First-principles data

compound	symmetry	system	theory	remark	result
gaseous B(vinyl)2	-	name: divinylboron	binary-encounter-Bethe (BEB) theory on G0W0 levels//ωB97X-D3(BJ)	not checked against measurements	Maxwellian-averaged ionization rate coefficient at an electron temperature of 2 eV 9.7e-16 m³/s; Maxwellian-averaged ionization rate coefficient at an electron temperature of 3 eV 4.9e-15 m³/s; Maxwellian-averaged ionization rate coefficient at an electron temperature of 5 eV 2.3e-14 m³/s; Maxwellian-averaged ionization rate coefficient at an electron temperature of 10 eV 1e-13 m³/s
4H-SiC substrate with its polar faces covered by nitrided SiO₂	-	Si atom (bonded to 2 O at 1.56 to 1.57 Å and 1 C at 1.80 Å; 2.2 Å from the defect's centre; 0.9 Å into the amorphous SiO2 from the interface at the C face (000-1) of 4H-SiC) at an O vacancy (charge +2; 1.5 Å into the amorphous SiO2 from the interface at the C face (000-1) of 4H-SiC) in a stack	HSE06	one small model of the interface	silicon partial atomic charge (IAO scheme, ground state) 1.62 e
adsorbate-free Al(111)	-	C atom (bonded to 2 H, N and C; one of 4 alike) of intact adsorbed Hf(NEtMe)4, at a coverage of 0.69/nm²	PBEsol ΔSCF on r2SCAN+rVV10 geometries	not checked against measurements	core-level C 1s binding-energy shift (relative to C bonded to 2 H, N and C in gaseous Hf(NEtMe)4, after adding the adsorbate-free surface's work function) -0.71 eV
Si cluster model Si(SiH₃)₃-H undergoing Si-H oxidation by H₂O₂ in water	-	etchant 1 mol/L, concerted oxidation, no added explicit water molecules	r2SCAN-D4/SMD//B3LYP-D4	this method missed its lab check; a closed shell was kept, though an open one is lower	ΔG_TS relative to separated reactants, Si-O formation, H-O formation, Si-H scission, O-O scission and H transfer, 25 °C 99.4 kJ/mol
β-Si3N4(0001) with 6.0 NH2 and 6.0 NH per nm²	-	reaction N-H* + TiCp(NMe2)3 → N-Ti(C5H5)(NMe2)2* + HNMe2 (first ligand exchange), 1.50 nm² cell	r2SCAN+rVV10	not checked against measurements; includes a rearrangement after desorption	energy change on desorption of the product molecule (adsorbed → gas) -0.59 eV
surface reaction Al(CH₃CH(CH₂)CH₃)3* -> Al(CH₃CH(CH₂)CH₃)2* + CH₃CH(CH₂)CH₃* on Al₃Sc(111) terminated by both Al and Sc, precovered with 6.9 Br per nm²	-	in-plane cell area 2.03 nm²	harmonic transition-state theory on rev-vdW-DF2	this method missed its lab check on clean surfaces' barriers; may be too fast, as any rise to the separated fragments isn't counted	log₁₀ of the forward rate constant k_f (s⁻¹) at 200 °C -0.4; log₁₀ of the forward rate constant k_f (s⁻¹) at 300 °C 1.7; log₁₀ of the forward rate constant k_f (s⁻¹) at 400 °C 3.1; common logarithm of the reaction probability per surface collision from the gas phase at 300 °C, layer blocking not included -10.2
wurtzite GaN	P6₃mc	cadmium–calcium defect pair (Cd_{Ga}–Ca_{Ga}), net magnetization 0 μB (q = 0), 1 μB (q = -1)	HSE06	the spin is unsure; may be a broken-symmetry spin state; such values missed their lab check	effective phonon energy ħΩ in charge state 0, along the 0/-1 configuration coordinate 28 meV; structural relaxation energy of the q = -1 state from the atomic positions of the q = 0 state 0.61 eV; Huang-Rhys parameter for charge state -1, from the relaxed geometry of charge state 0 16; effective phonon energy ħΩ in charge state -1, along the 0/-1 configuration coordinate 32 meV; photoluminescence linewidth at 0 K for recombination of a conduction-band electron with the defect in charge state 0 0.40 eV
reaction Co(tmeda)Cl2* → Co(tmeda)Cl* + Cl* on Si-terminated CoSi2(111) precovered with 8.1 Cl per nm²	-	1.49 nm² cell, tmeda: tetramethylethylenediamine	harmonic transition-state theory on RPBE//rev-vdW-DF2	the surface itself rearranges; the barrier may be far too high, as the path may not begin at the reactant's lowest pose; only an estimate, as no saddle converged; may be too fast, as any rise to the separated fragments isn't counted	log₁₀ of the forward rate constant k_f (s⁻¹) at 200 °C -13.3; log₁₀ of the forward rate constant k_f (s⁻¹) at 300 °C -8.8; log₁₀ of the forward rate constant k_f (s⁻¹) at 400 °C -5.7
adsorbate-free rutile-type GeO₂(110)	-	ordered monolayer of the carboxylic acid C19H38O2 (R-COOH → RCOO* + H*, R = octadecyl, H* on a surface anion), areal density 4.2 nm⁻², 3-molecule supercell	rev-vdW-DF2	this kind of calculation missed its lab check; sensitive to the slab's thickness; such tilts were far too large	mean tilt angle θ of the tails relative to the surface normal 43.7 deg
antiparallel bilayer of WS2 sliding from AbA BaB to AbA CbC stacking	-	site order: bottom to top, uppercase = anion	rev-vdW-DF2	not checked against measurements	interlayer τ_max (sliding from AbA BaB) 605 MPa
MoN	Pnma	vacancy-mediated vanadium diffusion, replacing molybdenum, paired with a molybdenum vacancy, with b < c < a	optB86b-vdW on r2SCAN geometries	the same calculation in r2SCAN missed its lab check; the perfect host can distort, which makes this less sure	activation energy of diffusion at a fixed vacancy concentration 2.55 eV
surface reaction CH₃O* → HCHO* + H* over θ-CuAl₂(101) (Al/Cu termination)	-	-	harmonic transition-state theory on r2SCAN+rVV10//rev-vdW-DF2	the same calculation in rev-vdW-DF2 missed its lab check on barriers	log₁₀ of the forward rate constant k_f (s⁻¹) at 200 °C -3.2; log₁₀ of the forward rate constant k_f (s⁻¹) at 300 °C -0.5; log₁₀ of the forward rate constant k_f (s⁻¹) at 400 °C 1.4; log10 of the reverse rate constant in s⁻¹ at 300 °C, per site at unit coverages 3.8
amorphous HfO2 with 6.7 OH per nm²	-	band of the bend of OH bonded to two Hf (mixed with the antisymmetric Hf-O stretch of O bonded to two Hf; the 4th highest in wavenumber of 6 such; 5 modes per cell) at the reacting site before the step O-H* + O-HfCl3* → (O)2HfCl2* + HCl (earlier: HfCl4 binds at O-H and loses Cl as HCl), 1.2 nm² cell	r2SCAN+rVV10	such values missed their lab check in r2SCAN+rVV10; one small patch, and a learned potential made the glass	intensity-weighted band centre (harmonic) 804 cm⁻¹; harmonic freq. (deuterated, H → D) 662 cm⁻¹
gas-phase dissociative ionization e⁻ + Mn(EtCp)(OH) → Mn(EtCp) + OH⁺ + 2 e⁻	-	-	B2GP-PLYP-D3(BJ)//ωB97X-D3(BJ)	not checked against measurements	thermodynamic threshold (T = 0 K) 17.10 eV
adsorbate-free Cu(111)	-	C atom (bonded to 3 H and N; one of 4 alike) of intact adsorbed Hf(NEtMe)4, at a coverage of 0.67/nm²	r2SCAN on r2SCAN+rVV10 geometries	-	ground-state Bader charge of C 0.29 e; QTAIM charge of C in the presence of the core hole, including the hole's charge -0.80 e; ΔN_Bader of the adsorbate (core-hole state minus ground state, overestimates charge transfer) 0.45; range (max − min) of C 1s shifts over like atoms in the initial-state approximation 0.23 eV
HfO₄Zr	Pc	gallium–fluorine defect pair (Ga_{Hf}–F_{O}), polar orthorhombic phase, Hf and Zr in alternate (001) planes, charge +1, spin 1/2, on the O site with 2 Hf and 1 Zr at a mean 2.11 Å, about C1 symmetry, nucleus: Zr with 7 O at 2.02 to 2.37 Å, 2.37 Å from the atom with the most spin	r2SCAN on HSE06 geometries	a lower, rearranged state exists; the isotropic part is numerically unsure by about 3 MHz; the isotropic part lacks core polarization; in a test radical the isotropic part was over 25% off the all-electron value	isotropic ⁹¹Zr HFCC 8.14 MHz
Si(OH)₂F–OSi(OH)₃ + H₃O⁺(aq) (Si–O acid hydrolysis, SiO₂ cluster model)	-	1 extra explicit H2O, 1 M etchant, associative mechanism	ωB97M-V/C-PCM//B3LYP-D4	this method missed its lab check; no saddle was found, so a constrained structure stands in for it; in ωB97M-V/SMD it lies below a neighboring minimum, so is no barrier from that side; with so few waters the separated reactants lie too high, so the etchant seems too reactive	Gibbs free energy of the fourth transition state (Si-O bond cleavage) relative to the separated reactants at 25 °C 85.2 kJ/mol
adsorbate-free W(110)	-	band of the symmetric W-C stretch of C bonded to Mo, O and three W (mixed with the skeletal bend at C bonded to Mo, O and three W; the lower in wavenumber of 2 such; one mode per cell) at the reacting site after the step Mo(CO)6 → Mo(CO)5* + CO*, in-plane cell area of 1.1 nm²	PBEsol	such values missed their lab check in r2SCAN+rVV10; the product may have lower forms	harmonic vibrational wavenumber ν̃ 541 cm⁻¹
antipolar orthorhombic Pbca Hf₀.₅Zr₀.₅O₂ with a zinc cation fraction of 3.12% and a compensating oxygen-vacancy concentration of 1.56% of O sites	-	film constrained in plane to the (111) net of the polar phase, biaxially strained by -2%, own lowest-energy orientation, alloy modeled by one Zr₁₆Hf₁₅ZnO₆₃ SQS	r2SCAN+rVV10	not checked against measurements	minimum pseudocubic lattice parameter 4.985 angstrom; pseudocubic lattice parameter b_pc, with a_pc ≤ b_pc ≤ c_pc 5.045 angstrom; length of the longest pseudocubic cell edge 5.201 angstrom
OH-terminated amorphous SiO₂ (4.1 OH nm⁻²)	-	reaction O-H* + O-GeBr3* → (O)2GeBr2* + HBr (later ligand exchange; following O-H* + GeBr4 → O-GeBr3* + HBr; the grafted Ge is bonded to one O of the surface), in-plane supercell area of 1.45 nm²	r2SCAN+rVV10	one patch of a glass that a learned potential made	saddle-point distance R(H···Br) of the bond formed in the reaction 1.73 angstrom; saddle-point distance R(Ge···O) of the bond formed in the reaction 1.84 angstrom; saddle-point distance R(H···O) of the bond formed in the reaction 1.03 angstrom; interatomic O-H distance at the TS for the shorter of two bonds that break 1.18 angstrom; transition-state O-H bond length, longer of the two bonds broken 1.48 angstrom; TS bond length of the scissile Ge-Br bond 2.86 angstrom
gaseous Pt(OAc)	-	name: (acetato)platinum	binary-encounter-Bethe (BEB) theory on G0W0 levels//ωB97X-D3(BJ)	not checked against measurements	total ionisation cross section σ_ion for 10 eV electrons 0.398 Å²; total ionisation cross section σ_ion for 12 eV electrons 1.43 Å²; total ionisation cross section σ_ion for 15 eV electrons 3.34 Å²; total ionisation cross section σ_ion for 20 eV electrons 6.67 Å²; total ionisation cross section σ_ion for 30 eV electrons 11.3 Å²; total ionisation cross section σ_ion for 50 eV electrons 15.1 Å²
fcc Ir Σ5 (310)[001] symmetric tilt grain boundary with Mg segregant	-	substitutional at Ir site, 1.07 solute atoms/nm²	PBEsol + Landauer transport	the same calculation in r2SCAN missed its lab check on pure metals' clean boundaries; may not be converged	solute-induced increase in specific grain boundary resistance -0.028 fΩ m²; AR 0.756 fΩ m²; average reflection probability R 60.9 %; area-normalized Landauer conductance 0.8050 ×10¹⁵ S/m²
the second transition state in the aqueous cleavage of the Si-Ge bond of SiH3-GeH3 (a cluster model of SiGe) by water (helped by NH3)	-	3 further explicit waters, etchant at 1 mol/L, direct path with no adduct; at this point: H transfer	ωB97M-V/SMD//B3LYP-D4	-	intrinsic atomic orbital partial charge on the central silicon atom 1.01 e; leaving Ge atom charge (IAO) -0.12 e
w-AlN	-	lithium–lithium defect pair (Li_{Al}–Li_{Al}), charge -1, spin 1/2, about C1 symmetry, nucleus: Al with 4 N at 1.86 to 1.95 Å, 1.95 Å from the atom with the most spin	r2SCAN on HSE06 geometries	the ground state is unsure; the isotropic part lacks core polarization	a_iso(²⁷Al) -10.4 MHz; ²⁷Al anisotropic hyperfine constant b (A∥ = a + 2b) 1.59 MHz
zircon-type HfO₄Si	-	vacancy–fluorine defect pair (V_{O}–F_{O}), charge -2, spin 1/2, about Cs symmetry, nucleus: Hf with 6 O at 2.09 to 2.33 Å and 1 F at 2.23 Å, 3.4 Å from the atom with the most spin	PBEsol on HSE06 geometries	-	atomic spin population (Voronoi partitioning) 0.042 electrons
Se_N-doped cubic BN (F-43m) at 6.25% N-site occupancy (5.3×10^21 cm^-3)	-	without spin-orbit coupling, periodic arrangement of neutral dopant atoms, undoped bulk r2SCAN cell dimensions	TASK on r2SCAN geometries	not checked against measurements	number of free electrons per dopant atom 1
a-SiOCN containing 11 at.% H (Si₄₀O₄₀N₁₈C₁₀H₁₄ cell)	-	reaction Si-N + H2S → Si-SH + H-N of one molecule with one Si-N bond, at the bond with the lowest TS energy found	r2SCAN on r2SCAN+rVV10 geometries	barely checked against measurements; the glass is a bond-switching model; probably about 0.2 eV too low, to judge by coupled cluster on molecules; the attacked bond doesn't fully break	activation barrier ΔE‡ referenced to the molecule's most stable precursor state at the bond 0.69 eV
single cobalt adatom at an A-type step, with its square microfacet, on Pd(111)	-	-	r2SCAN+rVV10	this method missed its lab check on metal adatoms; the adatom is metastable, as it's lower once it enters or rearranges the surface; the slab's magnetism may be an artefact	ΔE_ads at the bottom of the step, from the free atom (negative for exothermic adsorption) -4.638 eV
beta-Ga2O3	C2/m	Bi on Ga's site, charge +1, spin 1/2, on the Ga site with 6 O at a mean 2.00 Å, about Cs symmetry, nucleus: Ga with 6 O at 1.91 to 2.12 Å, 3.16 Å from the atom with the most spin, mean of 2 alike	HSE06	the isotropic part lacks core polarization	smallest-magnitude principal value of the ⁶⁹Ga hyperfine tensor -12.6 MHz; middle principal value of A(⁶⁹Ga) by magnitude -13.3 MHz; ⁶⁹Ga principal hyperfine coupling constant (largest in magnitude) -13.6 MHz
magnesium-doped HfO₂ in the polar Pca2_1 phase, Mg on 6.25% of cation sites with compensating V_O on 3.12% of O sites	-	ε = 0% (biaxial), (111) film, Hf₃₀Mg₂O₆₂ SQS supercell, uniform P reversal along the tetragonal-mediated path	r2SCAN+rVV10	the tetragonal structure is distorted	mean anion travel with respect to the cation sublattice 0.505 angstrom; mean effective charge of an anion over its switching displacement -1.96 e
hydroxyl-covered (0001) face of alpha-Al₂O₃ bearing 15.3 bridged OH groups per square nanometre	-	O atom (in C5CrO5; bonded to C; 2.7 Å above the adsorbate-free surface's top heavy atom; one of 4 alike) of the adsorbed product of the step Cr(CO)6 → Cr(CO)5* + CO, at a coverage of 0.73/nm²	PBEsol ΔSCF on r2SCAN+rVV10 geometries	its lab check passed, but had no case like this; the product may have lower forms	O 1s BE (vs. E_vac of the adsorbate-free surface, one-point calibration to experiment) 537.76 eV; O 1s core-level shift with respect to the substrate line 3.42 eV
(111) surface of germanium with every outermost atom terminated by a single hydrogen atom	-	etch step (*Ge)SiH(OH)2 + HF(g) → *GeH + SiHF(OH)2(g) (HF breaking the last Si-Ge back bond), simulation cell of 1.25 nm²	transition-state theory on HSE06-D3(BJ)//r2SCAN+rVV10	r2SCAN+rVV10 missed its lab check on barriers	log10(r/s⁻¹) for barrier crossing per vacant site from the gas at 1 Torr and 25 °C -16.2; log10(r/s⁻¹) for barrier crossing per vacant site from the gas at 1 Torr and 250 °C -8.1; log10(r/s⁻¹) for barrier crossing per vacant site from the gas at 1 Torr and 600 °C -3.8; log₁₀[k(25 °C)/s⁻¹] for reaction from the adsorbed complex -12.5; log₁₀[k(250 °C)/s⁻¹] for reaction from the adsorbed complex -1.7; log₁₀[k(600 °C)/s⁻¹] for reaction from the adsorbed complex 4.1